{"formula": "hcp Re (10-16)[1-210] symmetric tilt boundary", "xc": "r2SCAN", "remark": "may depend on the cell's size", "nearest-neighbor Re-Re distance (shortest) [angstrom]": 2.55}